[r²SCAN] hexagonal MoIr3 (P63/mmc): rigidity modulus = 203 GPa, elastic modulus = 514 GPa
[r²SCAN] LiGdPb (P63mc): rigidity modulus = 41.3 GPa, elastic modulus = 98 GPa
[r²SCAN] cubic LuPt (Pm-3m): rigidity modulus = 46 GPa, elastic modulus = 125 GPa
[r²SCAN] tetragonal TlBiF4 (P4/mmm): rigidity modulus = 26 GPa, elastic modulus = 68 GPa